Simulation summary

DFT (r2SCAN) gives an O atom (bonded to 2 In and 2 Zn; 2.70 Å from the defect) at interstitial H (charge -1; as a hydroxyl; nearest metals Zn at 2.5 Å, Zn at 2.6 Å, In at 2.7 Å, In at 2.7 Å and In at 2.8 Å) in a-In-Zn-O (cation ratio In:Zn = 5:1) (remark: such values missed their lab check; a learned potential made the glass; it may ionize in a larger cell; metals trap two of the electrons, and in HSE06 such forms are almost never as stable as charge +1) a ¹⁷O quadrupole coupling C_Q (eQV_zz/h) of -1.70 MHz and an electric-field-gradient (EFG) asymmetry η of 0.21.

DFT (r2SCAN) gives hydrogen interstitial (H_i) in a-In-Sn-Zn-O with In:Sn:Zn = 1:1:1 (averaged over oxygen sites bound to 2 indium, 1 tin and 1 zinc atoms) (remark: a learned potential made the glass; not checked against measurements) a ΔE relative to the O-site average, q = +1 of 0.11 eV.

PBEsol on r2SCAN geometries gives amorphous WN with one W atom replaced by P (mean of the per-site values) (remark: not checked against measurements; a learned potential made the glass; only 1 site gave a value; sites were chosen for an easy hop of the host's atom) an E_bind to an adjacent W vacancy (> 0 for attraction) of -0.03 eV and a vacancy-hop activation energy relative to W self-diffusion (migration barrier difference minus binding energy) of -1.50 eV.

DD-PBE0 on HSE06 geometries gives a Fe-for-Ga substitution paired with an As-for-N substitution in GaN (charge -1, spin 2, about C1 symmetry, nucleus: As with 3 Ga at 2.26 Å and 1 Fe at 2.31 Å, part of the defect, 2.31 Å from the atom with the most spin) (remark: the isotropic part lacks core polarization) an isotropic hyperfine coupling to arsenic-75 of 75.6 MHz and an axial component T of the As-75 hyperfine tensor (A∥ = a_iso + 2T) of 2.91 MHz.

PBEsol on rescaled r2SCAN geometries gives the Al-Cl pair (Al on Mo's site and Cl on Mo's site) in Mo (space group Im-3m) (108-site supercell) (remark: the same calculation in r2SCAN missed its lab check on indium's pairs in Cu and Ag; may not be converged with the k-mesh) an E_b of the most stable configuration found (E_b > 0 for attraction) of 0.036 eV.

RPBE on rescaled r2SCAN geometries predicts that the C-F pair (interstitial C and F off-centre on a vacant Ir site) in Ir (space group Fm-3m) (108-site supercell, 1.36 Å apart, sharing 4 host neighbours, C beside 4 Ir, F beside 12 Ir) (remark: not checked against measurements; may include binding to the vacancy beside F; the interaction reaches far, so further shells and periodic images may matter) has a binding energy of the complex (positive if association is favoured) of 1.226 eV.

HSE06 (partly with r2SCAN force constants) + T-matrix and Boltzmann transport predicts that a Mn-for-Ga substitution in β-Ga₂O₃ (Ga(oct) site, charge-neutral, spin S = 4/2, N_def = 1×10²⁶ m⁻³) (remark: the same calculation in r2SCAN missed its lab check; leaves out scattering by the defect's spin or reorientation) has a ⟨τ_ph-def⁻¹⟩ at 1.5 THz (mass difference only) of 0.019 ns⁻¹, a ⟨τ_ph-def⁻¹⟩ at 2 THz (mass difference only) of 0.070 ns⁻¹, a ⟨τ_ph-def⁻¹⟩ at 3 THz (mass difference only) of 0.36 ns⁻¹, a ⟨τ_ph-def⁻¹⟩ at 4 THz (mass difference only) of 3.1 ns⁻¹ and a ⟨τ_ph-def⁻¹⟩ at 6 THz (mass difference only) of 5.7 ns⁻¹.

DFT (PBEsol) gives Ge at the (101̄2)[12̄10] symmetric tilt grain boundary of hcp Ru (1 solute atom per 0.69 nm²) (remark: only its sign in r2SCAN was checked against measurements) a Δ(2γ_int) per solute atom in the Rice-Wang model, solute in the as-cleaved position (negative = embrittling) of -0.57 eV.

HSE06-D3//r2SCAN+rVV10 predicts that SiH₃Cl adsorbed at the bare (1̄11) face of monoclinic HfO₂ (intact molecule, surface coverage 0.76 nm^-2) (remark: not checked against measurements; partly dissociated, with a bond stretched by over 18%; at best metastable, as a reacted form is lower in r2SCAN+rVV10) has an adsorption energy, defined as E(adsorbate/surface) − E(surface) − E(free adsorbate) of -1.93 eV.

r2SCAN on r2SCAN+rVV10 geometries predicts that a Si atom (bonded to N and 3 C) of intact adsorbed SiMe3(NMe2) on pristine Ta(110) (surface coverage 0.81 nm⁻²) has a Bader atomic charge q(Si) in the electronic ground state of 2.83 e, a net Bader charge of the core-ionized silicon atom, core-hole charge included of 2.04 e and an extra electrons in the adsorbate's Bader volumes with the core hole relative to the ground state (overestimate of charge transfer) of 0.44.

HSE06+D3(BJ)//r2SCAN+rVV10 predicts that a 2-atom Bi nanocluster on the (0001) face of 4H-SiC, with one hydrogen atom bound to each outermost silicon atom (lowest-energy isomer identified, without surface reaction) (remark: the same calculation in r2SCAN+rVV10 missed its lab check; rests on an intact structure that is metastable against reacting with the surface) has an energy released per atom when isolated adatoms aggregate into the cluster (positive if exothermic) of 1.11 eV and an energy to remove one atom from the cluster as an isolated adatom of 2.23 eV.

PBEsol ΔSCF on r2SCAN+rVV10 geometries predicts that a surface Ti atom (bonded to 6 O; 1.4 Å below the adsorbate-free surface's top heavy atom; one of 2 alike) beside intact adsorbed butanal on (001)-oriented anatase TiO₂ after surface hydroxylation (4.7 × 10¹⁴ terminal OH groups/cm²) (surface coverage 0.78 nm⁻²) (remark: the real surface's full reconstruction is left out; at best metastable, as a reacted form is lower; a bond of the surface opens; less sure for a transition metal in a compound) has a Ti 2p3/2 binding energy shift relative to the substrate peak of 0.11 eV.

PBEsol on r2SCAN geometries gives a Ga-for-Mo substitution in MoSi₂ (space group I4/mmm, #139) (remark: not checked against measurements; may not be converged with the cell's size) a heat of solution of gallium (references: bulk Ga and bulk Mo) of 4.42 eV.

RPBE//rev-vdW-DF2 predicts that the reaction Ni(EtCp)2* → Ni(EtCp)* + (EtCp)* on Al/Ni-terminated NiAl(110) precovered with 7.3 CH3 per nm² (slab area 1.64 × 10⁻¹⁴ cm² per cell) (remark: the barrier may be too high, as the path starts above the reactants' lowest state; a lower path, on which other bonds change too, may exist; the reactant is unbound in this method, so this means little) has a forward activation barrier from the adsorbed reactant of 3.56 eV.

DFT (PBEsol) gives the band of the rock of NH2 bonded to Hf (the lower in wavenumber of 2 such; 2 modes per cell) at the reacting site before the step N-H* + N-Hf(NH2)3* → (N)2Hf(NH2)2* + NH3 (earlier: HfCl4 binds at N-H and loses Cl as HCl, then NH3 replaces the grafted group's Cl with NH2, releasing HCl (three times)) on AlN(101̄0) surface with each top-layer Al capped by one NH₂ and each top-layer N by one H (computational cell 0.9 nm² in area) (remark: not checked against measurements; another conformer than in r2SCAN+rVV10; less sure, as it couples to atoms that were held) an absolute IR intensity A per cell (E-field perpendicular to the surface) of 1.6 km/mol.

HSE06-D3(BJ)//r2SCAN+rVV10 gives the etch step (*N)2(*NH)SiH + HF(g) + H2O(g) → (*N)2SiHF···*NH2 + H2O(g) (HF adding across the Si-N back bond (to *NH), with H2O as the proton's relay) on β-Si3N4(0001) with 6.0 NH2 and 6.0 NH per nm² (1.50 nm² cell) (remark: r2SCAN+rVV10 missed its lab check on barriers) an E_a (from the adsorbed state) of 1.13 eV and an overall reaction barrier, taken as the greatest climb from any state to a later one on the energy profile including desorption of 1.33 eV.

PBEsol on rescaled r2SCAN geometries predicts that F bound to the P vacancy in MoP (space group P6̄m2, #187) (F neighboring 6 Mo and 1 P, vacancy creation included, reference states: F₂(g) for added F, elemental phosphorus for removed P) (remark: not checked against measurements) has a dissolution energy neglecting zero-point vibrations of 1.35 eV and an E_sol incl. r2SCAN ZPE of 1.37 eV.

ωB97X-D3(BJ) predicts that the gas-phase ligand exchange W(CH3)6 + GeH4 → WH(CH3)5 + GeH3CH3 has a ΔS_rxn at 298 K and 1 bar of 31.6 J/(mol K) and a ZPE correction to ΔH_rxn of 2.0 kJ mol⁻¹.

HSE06 on r2SCAN geometries gives bromine-doped ZnTe (F-43m) with a dopant concentration of 5.6×10²⁰ atoms/cm³ (3.12% of the tellurium replaced) (periodically arranged neutral impurities, cell dimensions from r2SCAN+rVV10 for the undoped crystal, no spin-orbit interaction) (remark: not checked against measurements) a change in VBM energy due to doping, with the host atom cores as reference of -0.071 eV, a VBM spectral weight of 97 %, a projection of the VBM state onto Br of 0.6 %, a CBM shift upon doping, with host-core alignment of -0.241 eV, a spectral weight P_Km(k) of the conduction band edge state of 74 % and a percentage contribution of bromine to the conduction band minimum (CBM) of 3.4 %.

DFT (r2SCAN) gives a Si vacancy near the interface of HfO2 on Si(001) (1.7 Å into the Si from interface 1, the upper (001) face of Si against HfO2, at a site bonded to 4 Si, Fermi level at the VBM of Si, against Si) (remark: one site in one model; the defect moves or rebonds away from this site; includes a wider rearrangement of the stack; not converged with the cell's size; not checked against measurements) a formation energy of the defect with charge q = 0 of 2.34 eV.

hybrid DFT (HSE06) predicts that C on Si's site near the interface of SiO2 on 4H-SiC(11-20) (0.6 Å into the amorphous SiO2 from interface 2, at a site bonded to 1 C + 3 O) (remark: one site in one model; this method missed its lab check) has a C1̄3 Fermi contact hyperfine constant A_iso of the most spin-polarized atom, charge state +1 of 84.3 MHz.

CCSD(T)//PBE0-D3(BJ) predicts that the gas-phase reaction Cu(Me-amd) → Cu + Me-amd (Me-amd: N,N'-dimethylacetamidinate) (remark: not checked against measurements; the program warned about an electronic state) has a ΔH_rxn at 298 K of 280.8 kJ mol⁻¹.

ωB97M-V/SMD//B3LYP-D4 gives the aqueous cleavage of the Ti-O bond of Ti(OH)3-OTi(OH)3 (a cluster model of TiO2) by H3PO4 (no further explicit waters, etchant at 1 mol/L, a path on which the metal first binds the new group) (remark: this method missed its lab check; includes the metal's uptake of water; the metal may hold too few waters; forms with a further bridge, which can be much lower, were left out) an electronic energy ΔE of the prereaction complex referenced to the free reactants of -73.5 kJ mol⁻¹, an electronic energy of TS1 (Ti–O bond formation) relative to the isolated reactants of -68.5 kJ mol⁻¹, a ΔE_el(INT1, bond intact, new non-aqua ligand on the metal) vs. separated reactants of -95.6 kJ mol⁻¹, an electronic energy at the second saddle point (forming Ti···O bond) with the separated reactants taken as zero of -80.9 kJ mol⁻¹, a ΔE_el of INT2 vs. separated reactants (scissile bond intact, new non-aqua ligand on the metal) of -116.3 kJ mol⁻¹ and an electronic energy of TS3 (Ti-O bond cleavage) relative to the separated reactants of -57.7 kJ mol⁻¹.

r2SCAN + Landauer transport gives Mo substituting for Al at the Σ5 (310)[001] symmetric tilt grain boundary in θ-CuAl2 (2.2 at/nm² of solute) (remark: this method missed its lab check on pure metals' clean boundaries; may include another fault beside the boundary; may not be converged) a segregation-induced change in GB specific resistance of 0.501 fΩ m², a specific resistance of 1.00 fΩ m², an electron reflection coefficient R (mean) of 48.1 % and a Landauer G/A of 0.4795 ×10¹⁵ S/m².